compound, space group, case, method, remark, result
TaMnB4, P6/mmm, "neutral B-on-Mn antisite, 48-atom cell", DFT-LDA, doubtful, net spin moment of the cell 2.333 μB
NpOS, P4/nmm, "As substituting for S, 1 in 8", GGA-PBEsol, -, net spin moment of the cell 23 μB; largest spin moment on one atom 2.649 μB
PtZrS3Te, "P3m1, No. 156", "vanadium substitutional on Pt, site fraction 1/4", PBEsol+SOC, "doubtful: the moment doesn't fit the electron count, so bands are partly filled on this k-mesh", "net spin moment of the cell 0.853 μB; largest spin moment on one atom 0.904 μB; largest orbital moment on one atom, in size 0.039 μB"
Al6N2P3As, "Cm, No. 8", "O substitutional on N (site 1 of 2), site fraction 1/6", r²SCAN, -, net spin moment of the cell 1 μB; largest spin moment on one atom 0.102 μB